Calculated properties

Calculations on the (001) face of Ni5AlSe (P4/mmm, #123) (slab: large) with learned potential, on a structure that it relaxed and DFT didn't yield a MLIP adsorption energy of C (MLIP-relaxed structure, no DFT relaxation) of 1.69 eV, a MLIP adsorption energy of O (MLIP-relaxed structure, no DFT relaxation) of 0.88 eV and an adsorption energy of C relative to that of O from a machine-learned potential, on a structure relaxed with that potential rather than DFT of 0.81 eV. Calculations on the (112) face of TbNi2Sb2 (P4/nmm, #129) with learned potential, on a structure that it relaxed and DFT didn't yield a MLIP adsorption energy of C (MLIP-relaxed structure, no DFT relaxation) of 2.61 eV, a MLIP adsorption energy of O (MLIP-relaxed structure, no DFT relaxation) of -0.75 eV and an adsorption energy of C relative to that of O from a machine-learned potential, on a structure relaxed with that potential rather than DFT of 3.36 eV. Calculations on the (110) surface of Heusler ScPd2Sn (Fm-3m) (slab: large) with learned potential, on a structure that it relaxed and DFT didn't yield a MLIP adsorption energy of C (MLIP-relaxed structure, no DFT relaxation) of 2.65 eV, a MLIP adsorption energy of CH3 at the MLIP-relaxed geometry, without DFT relaxation of 0.55 eV and a machine-learning force field (MLFF) ΔE_ads(C) − ΔE_ads(CH3) after MLFF relaxation with no DFT refinement of 2.10 eV.